Simulation summary

Compound; Symmetry; System; Method; Remark; Result
CdHg3STe3; R3m; Ga-on-Cd substitution (Ga(Cd)), 1 in every 4 substituted; DFT-HSE06; -; "calculated widest band gap in the vicinity of the Fermi level 0.221 eV; calculated highest occupied to lowest unoccupied eigenvalue gap 0.000 eV"
AgIn2Te3I; Cm; (010) surface, 11.1 Å film; DFT-HSE06; -; calculated band gap 1.27 eV
MgCdHg3S5; R3m; (11-20)-oriented surface, 6.2-Å-thick slab; PBEsol+D3; -; ionisation energy 5.52 eV
Ge2OF4; Cc; neutral H interstitial (H(i)), calculated in a cell of 28 atoms; DFT (LDA); -; "calculated widest band gap in the vicinity of the Fermi level 1.748 eV; calculated highest occupied to lowest unoccupied eigenvalue gap 0.769 eV"
Mn2FePtNi4; Cmmm; -; WC; -; magnetization M 1.63 μB/atom
zinc titanium nitride; I-42d; -; B1WC; -; "calculated widest band gap in the vicinity of the Fermi level 2.809 eV; calculated highest occupied to lowest unoccupied eigenvalue gap 2.809 eV"
Cu2GaAlS4; I-42m; Zn-on-Cu substitution (Zn(Cu)), doped with 6.25% zinc; DFT-PBEsol; -; "calculated widest band gap in the vicinity of the Fermi level 0.810 eV; calculated highest occupied to lowest unoccupied eigenvalue gap 0.000 eV"
ScFe3; R-3m; -; DFT-PBEsol; -; K0 166 GPa
CrPt5P; P4/mmm; neutral vacancy on the Pt sublattice (V(Pt)) (11-fold site), calculated in a cell of 28 atoms; DFT-PBEsol; -; "mean radial shift ⟨Δr⟩ of the defect's first neighbours (negative if inward) -0.054 angstrom; maximum change in position of a host atom 0.084 angstrom"
Cs2IrClBr5; I4mm; (100)-oriented surface, 11.0-Å-thick slab; BEEF-vdW; doubtful: it includes the strain energy of another functional's geometry; surface energy 0.17 J m-2
YInSe2S; Cm; -; optB88-vdW; -; harmonic average of the effective mass of holes over crystal directions 0.543 m_e
LaPdGa2Al4; P4/mmm; Cu-on-Pd substitution (Cu(Pd)), 1 in every 4 substituted; OFR2; doubtful: it includes the strain energy of another functional's geometry; substitutional energy 1.67 eV
Ni5Pt3Sn8; C2/m; -; DFT-HSE06; doubtful: it includes the strain energy of another functional's geometry; energy relative to the composition-weighted average of PtSn and NiSn in their P63/mmc forms -9.495 meV/atom
Y3Sc3SiSe3S2; P1; -; DFT-r2SCAN; -; "mass density 4.694 g/cc; average nearest-neighbour interatomic distance 2.700 angstrom; length of lattice vector a 6.775 angstrom; b-axis length 6.776 angstrom; unit cell dimension c 6.892 angstrom; mean Y–neighbor distance (6 nearest neighbors) 2.822 angstrom"
hexagonal tungsten disilicide; P6_222; As-on-Si substitution (As(Si)), 1 in every 18 substituted; DFT-r2SCAN; -; "length of lattice vector a 4.594 angstrom; unit cell dimension c 6.648 angstrom; average distance from the dopant site to its 10 nearest neighbors 2.660 angstrom; relative change in volume per atom 1.198 %"
InAlAsSb; Pmn2_1; (100)-oriented surface, 19.5-Å-thick slab; rSCAN; doubtful: it includes the strain energy of another functional's geometry; surface energy 0.53 J m-2
CoCu6; R-3; -; DFT-PBEsol; -; magnetization M 0.19 μB/atom
Sn4PtS10; P-3m1; P-on-S substitution (P(S)) (site 3 of 5), 1 in every 30 substituted; r²SCAN+D3(BJ); -; "length of lattice vector a 3.648 angstrom; unit cell dimension c 28.66 angstrom; average distance from the dopant site to its 3 nearest neighbors 2.557 angstrom; relative change in volume per atom -0.276 %"
Cu2SiS2Se; Imm2; (010) surface, 5.5 Å film; DFT-r2SCAN; -; CBM depth below vacuum 4.04 eV
Y3Si2; P4/mbm; neutral He interstitial (He(i)), 30-atom supercell, Y-rich conditions; MACE-MPA-0 (machine-learned potential); -; formation enthalpy 0.39 eV
Ag7In3; C2/m; (110)-oriented surface, 8.1-Å-thick slab; DFT-r2SCAN; -; WF 4.22 eV
HfPd3Al2; P-3m1; In-on-Pd substitution (In(Pd)) (next to 7 Al, 1 Hf and 6 Pd), 1 in every 18 substituted; DFT-HSE06; doubtful: it includes the strain energy of another functional's geometry; substitutional energy 2.33 eV
BaCo2F6; P-31m; Fe-on-Co substitution (Fe(Co)), 1 in every 6 substituted; AM05; -; "net spin magnetic moment per cell 19 μ_B; maximum site-projected spin moment 3.846 μ_B"
Sr4AuN2I; R-3m; neutral vacancy on the Au sublattice (V(Au)), 32-atom supercell, elemental reference states; r²SCAN+D3(BJ); doubtful: it includes the strain energy of another functional's geometry; formation enthalpy 0.91 eV
Cs2AgCl7; I4/mmm; (010)-oriented surface, 15.1-Å-thick slab; r²SCAN+D4; -; ionisation energy 7.14 eV
NbCo; Pnma; (010)-oriented surface, 7.9-Å-thick slab; DFT-r2SCAN; -; density of states N(E) averaged over approximately EF ± 0.2 eV 0.971 states/eV per atom
chrome carbide; R-3c; (0001)-oriented surface, 9.1-Å-thick slab; MACE-MPA-0 (machine-learned potential); -; surface energy 3.03 J m-2
InGa7N8; Pm; Al-on-Ga substitution (Al(Ga)) (site 2 of 7), 1 in every 14 substituted; PET-OMAD-S (machine-learned potential); -; substitutional energy -1.72 eV
CoPt2Al4; R-3m; (0001) surface, 6.8 Å film; HSEsol+SOC; doubtful: it includes the strain energy of another functional's geometry; surface energy 1.68 J m-2
Zn2VFe3O8; R-3m; N-on-O substitution (N(O)) (next to 3 Fe and 1 Zn), 1 in every 16 substituted; DFT-r2SCAN; -; "density of states N(E) averaged over approximately EF ± 0.4 eV 0.373 states/eV per atom; electron spin polarization in an energy window around EF -21.93 %; net spin magnetic moment per cell 31 μ_B; maximum site-projected spin moment 3.969 μ_B"
K2VBr6; -; (111) slab, about 12 Å thick, orientation given in the ordered crystal's axes, with silver in place of the outermost potassium; HSE12s; -; maximum site-projected spin moment 1.093 μ_B
InGa2AlSb4; P-4m2; neutral vacancy on the Ga sublattice (V(Ga)), calculated in a cell of 32 atoms; r²SCAN+rVV10; -; "calculated widest band gap in the vicinity of the Fermi level 0.351 eV; calculated highest occupied to lowest unoccupied eigenvalue gap 0.000 eV"